- FeCoPt2 in Pmmm, no. 47: MACE-MPA-0 (machine-learned potential) volume 13.8 Å³ per atom